1. La-Co-Sn compound LaCo6Sn4 (P-6m2), 119Sn Mössbauer resonance: r2SCAN mean IS (vs. CaSnO3 or SnO2) 1.73 mm/s
2. SrSn3S4 (strontium tin sulfide) (Pm), 119Sn Mössbauer resonance: r2SCAN+rVV10 mean IS (vs. CaSnO3 or SnO2) 3.23 mm/s
3. Ba2Zn4InSn3 (P-4m2), 119Sn Mössbauer spectrum: r2SCAN mean IS (vs. CaSnO3 or SnO2) 1.95 mm/s
4. Pd-Au-Sn compound Pd2Au3Sn8 (P2/m), 119Sn Mössbauer resonance: r2SCAN mean IS (vs. CaSnO3 or SnO2) 2.28 mm/s
5. AuSn2P (gold tin phosphide) (R3m), 119Sn Mössbauer resonance: r2SCAN mean IS (vs. CaSnO3 or SnO2) 2.55 mm/s
6. tin(II) oxysulfate (Sn2O(SO4)) (P-42_1c), 119Sn Mössbauer resonance: r2SCAN mean IS (vs. CaSnO3 or SnO2) 3.56 mm/s
7. La2IrSn2 (C2/m), 119Sn Mössbauer spectrum: r2SCAN mean IS (vs. CaSnO3 or SnO2) 1.86 mm/s
8. La-Ir-Sn compound LaIrSn3 (Pmn2_1), 119Sn Mössbauer resonance: r2SCAN mean IS (vs. CaSnO3 or SnO2) 2.04 mm/s
9. Sr5Ca2Sn3N2 (strontium calcium tin nitride) (Cmmm), 119Sn Mössbauer resonance: r2SCAN mean IS (vs. CaSnO3 or SnO2) 1.97 mm/s
10. ScTi3Sn2C2 (scandium titanium tin carbide) (P3m1), 119Sn Mössbauer resonance: r2SCAN mean IS (vs. CaSnO3 or SnO2) 2.10 mm/s
11. Sr-Ni-Sn compound SrNiSn2 (Cmcm), 119Sn Mössbauer resonance: r2SCAN mean IS (vs. CaSnO3 or SnO2) 1.91 mm/s
12. Sn-Bi compound Sn3Bi (Immm), 119Sn Mössbauer resonance: r2SCAN+rVV10 mean IS (vs. CaSnO3 or SnO2) 2.63 mm/s
13. La2Pt3Sn5 (Cmc21), 119Sn Mössbauer spectrum: r2SCAN mean IS (vs. CaSnO3 or SnO2) 1.99 mm/s
14. BaSr2Sn3O9 (barium strontium tin oxide) (C2), 119Sn Mössbauer resonance: r2SCAN mean IS (vs. CaSnO3 or SnO2) 0.03 mm/s
15. AgInSn (P1), 119Sn Mössbauer spectrum: r2SCAN mean IS (vs. CaSnO3 or SnO2) 2.59 mm/s
16. Ba3InSn8 (P3m1), 119Sn Mössbauer spectrum: r2SCAN mean IS (vs. CaSnO3 or SnO2) 2.47 mm/s